Calculated properties

(211) B27 FeB surface / DFT-r2SCAN / surface energy 2.4 J m-2
La3Ru7 (space group P21/m) / DFT-r2SCAN / density 8.92 g/cm^3 / E_hull (compound itself excluded from the hull) 86 meV per atom / atomisation energy per atom 5.65 eV/atom / electronic density of states at the Fermi level N(EF) 0.69 per eV per atom